Computed values

The reaction CCTBA → Co2(CO)5(C6H10)* + CO (CCTBA = dicobalt hexacarbonyl tert-butylacetylene) on amorphous SiO2 with 4.1 OH per nm² (1.45 nm² cell, gas at 10 Pa) was studied in transition-state theory on HSE06-D3(BJ)//r2SCAN+rVV10 (remark: not checked against measurements; its electronic state is in doubt; one patch of a glass that a learned potential made; the slab has a lower form), where its Arrhenius activation energy for desorption of the gaseous product at 250 °C equals 0.18 eV and its log10[k_des(product) (s⁻¹)] at 250 °C equals 12.2.